Simulation summary

Task: estimate the GGA-PBE result for Ti3VB4 (Pm) (+1% biaxial strain in the (001) plane).
Answer: electronic DOS in a window of about ±0.2 eV centered on the Fermi energy 0.509 states/eV per atom, elastic strain energy 3.146 meV per atom and mean biaxial stress (tension positive) 4.854 GPa

Q: What does GGA-PBE give for trigonal HfMoN₂ (P-3m1, #164) (under biaxial strain of +0.8% in the (10-10) plane) (remark: doubtful: the k-mesh, or the interpolation on it, may be too coarse)?
A: The electronic DOS in a window of about ±0.2 eV centered on the Fermi energy is 0.280 states/eV per atom and the average electron speed at the Fermi level is 3.394 10⁵ m/s.

Task: estimate the GGA-PBE result for a sheet of MoReS4 (remark: doubtful: the average over energy may be far from the value at the Fermi level itself, and can even change the other way).
Answer: electronic DOS in a window of about ±0.2 eV centered on the Fermi energy 0.540 states/eV per atom

Q: What does r²SCAN give for hexagonal MoN₂Zr (P-6m2, #187) (under biaxial strain of +1% in the (0001) plane)?
A: The electronic DOS in a window of about ±0.2 eV centered on the Fermi energy is 0.210 states/eV per atom and the average electron speed at the Fermi level is 2.281 10⁵ m/s.

Q: What does r²SCAN give for monoclinic PtSi₄Ti₃ (Pm, #6)?
A: The electronic DOS in a window of about ±0.2 eV centered on the Fermi energy is 0.572 states/eV per atom.

Q: What does GGA-PBE give for MoSb2 (Pnnm) (+1.6% biaxial strain in the (001) plane)?
A: The electronic DOS in a window of about ±0.2 eV centered on the Fermi energy is 1.058 states/eV per atom.

Q: What does WC give for cubic AgCuPdSn (F-43m, #216)?
A: The electronic DOS in a window of about ±0.2 eV centered on the Fermi energy is 0.322 states/eV per atom and the average electron speed at the Fermi level is 10.31 10⁵ m/s.

Task: estimate the GGA-PBEsol result for rhombohedral B₂GaIn₂P₅ (R3m, #160).
Answer: electronic DOS in a window of about ±0.2 eV centered on the Fermi energy 0.068 states/eV per atom

Task: estimate the GGA-PBEsol result for hexagonal Ga₂Th (P6/mmm, #191) (+1.5% biaxial (0001) strain at constant perpendicular cell length).
Answer: electronic DOS in a window of about ±0.2 eV centered on the Fermi energy 0.240 states/eV per atom, average electron speed at the Fermi level 4.259 10⁵ m/s, elastic strain energy 7.499 meV per atom and mean biaxial stress (tension positive) 3.579 GPa

Q: What does revPBE give for rock-salt HfN (Fm-3m) (+0.75% biaxial strain in the (001) plane)?
A: The electronic DOS in a window of about ±0.2 eV centered on the Fermi energy is 0.319 states/eV per atom and the average electron speed at the Fermi level is 10.44 10⁵ m/s.

Task: estimate the MS2 result for WC-type niobium nitride.
Answer: electronic DOS in a window of about ±0.2 eV centered on the Fermi energy 0.095 states/eV per atom

Q: What does GGA-PBEsol give for CsCl-type iron monosilicide (remark: doubtful)?
A: The electronic DOS in a window of about ±0.2 eV centered on the Fermi energy is 0.250 states/eV per atom and the average electron speed at the Fermi level is 2.065 10⁵ m/s.

Task: estimate the r²SCAN result for NiSi2 (Fm-3m).
Answer: electronic DOS in a window of about ±0.2 eV centered on the Fermi energy 0.272 states/eV per atom and average electron speed at the Fermi level 7.218 10⁵ m/s

Q: What does PBE+D3(BJ) give for trigonal S₃SeSnTi (P3m1, #156)?
A: The electronic DOS in a window of about ±0.2 eV centered on the Fermi energy is 0.337 states/eV per atom.

Q: What does r²SCAN give for MgGeN2 (P-6m2) (remark: doubtful)?
A: The electronic DOS in a window of about ±0.2 eV centered on the Fermi energy is 0.061 states/eV per atom.

Q: What does RPBE give for Pt3Ni3P2 (P-4m2)?
A: The electronic DOS in a window of about ±0.2 eV centered on the Fermi energy is 0.959 states/eV per atom.

Q: What does TPSS give for LuAu2 (I4/mmm)?
A: The electronic DOS in a window of about ±0.2 eV centered on the Fermi energy is 0.326 states/eV per atom.

Task: estimate the r²SCAN result for cubic PdSi (palladium monosilicide) (Pm-3m, #221) (under 1.5 GPa pressure).
Answer: electronic DOS in a window of about ±0.2 eV centered on the Fermi energy 0.297 states/eV per atom and average electron speed at the Fermi level 9.926 10⁵ m/s

Task: estimate the GGA-PBEsol result for orthorhombic C₂SiTa (Pmm2, #25).
Answer: electronic DOS in a window of about ±0.2 eV centered on the Fermi energy 0.341 states/eV per atom and average electron speed at the Fermi level 3.936 10⁵ m/s

Task: estimate the GGA-PBEsol result for cubic InNb₆Pb (Pm-3, #200) (under biaxial strain of -3% in the (001) plane).
Answer: electronic DOS in a window of about ±0.2 eV centered on the Fermi energy 1.192 states/eV per atom, elastic strain energy 27.80 meV per atom and mean biaxial stress (tension positive) -9.279 GPa

Q: What does GGA-PBEsol give for tetragonal O₆Pb₂RuSn (I4/m, #87)?
A: The electronic DOS in a window of about ±0.2 eV centered on the Fermi energy is 0.454 states/eV per atom, the spin polarization around the Fermi energy is -87.70 % and the largest atomic spin magnetic moment is 1.307 μ_B.

Task: estimate the LDA (VWN) result for Ni2Ge (P63/mmc) (at 4.5 GPa).
Answer: electronic DOS in a window of about ±0.2 eV centered on the Fermi energy 0.597 states/eV per atom

Task: estimate the r²SCAN result for CsCu4S3 (P4/mmm) (on the lattice of RbCu4S3).
Answer: electronic DOS in a window of about ±0.2 eV centered on the Fermi energy 0.475 states/eV per atom

Q: What does LDA give for Ti3Co3Ge2Si (P-6)?
A: The electronic DOS in a window of about ±0.2 eV centered on the Fermi energy is 0.817 states/eV per atom and the largest atomic spin magnetic moment is 0.001 μ_B.

Q: What does GGA-PBEsol give for TiCrCo4 (F-43m) (-2.25% biaxial strain in the (001) plane, other dimensions held)?
A: The electronic DOS in a window of about ±0.2 eV centered on the Fermi energy is 1.476 states/eV per atom, the spin polarization around the Fermi energy is -12.48 % and the largest atomic spin magnetic moment is 2.373 μ_B.

Task: estimate the GGA-PBEsol result for SrCaTa2O6 (I-42m).
Answer: electronic DOS in a window of about ±0.2 eV centered on the Fermi energy 0.271 states/eV per atom

Task: estimate the GGA-PBE result for WC-type vanadium nitride (P-6m2, #187) (remark: doubtful).
Answer: electronic DOS in a window of about ±0.2 eV centered on the Fermi energy 0.154 states/eV per atom

Task: estimate the GGA-PBE result for trigonal CaO₂TeTi (P3m1, #156) (+6.75% [0001]/[1-100] shear strain).
Answer: electronic DOS in a window of about ±0.2 eV centered on the Fermi energy 0.230 states/eV per atom, elastic strain energy 8.891 meV per atom and shear stress 2.261 GPa

Q: What does GGA-PBE give for Ga4Sb3P (P-43m) (remark: doubtful)?
A: The electronic DOS in a window of about ±0.2 eV centered on the Fermi energy is 0.033 states/eV per atom.

Q: What does PW91 give for orthorhombic S₄SnV (Cmmm, #65)?
A: The electronic DOS in a window of about ±0.2 eV centered on the Fermi energy is 0.422 states/eV per atom, the spin polarization around the Fermi energy is 66.08 % and the largest atomic spin magnetic moment is 1.403 μ_B.

Task: estimate the GGA-PBE result for monoclinic B₄Fe₃Ti (Pm, #6).
Answer: electronic DOS in a window of about ±0.2 eV centered on the Fermi energy 0.602 states/eV per atom, spin polarization around the Fermi energy -22.57 % and largest atomic spin magnetic moment 1.756 μ_B

Task: estimate the PBE+D3(BJ) result for tetragonal AgZn (P4/mmm, #123).
Answer: electronic DOS in a window of about ±0.2 eV centered on the Fermi energy 0.241 states/eV per atom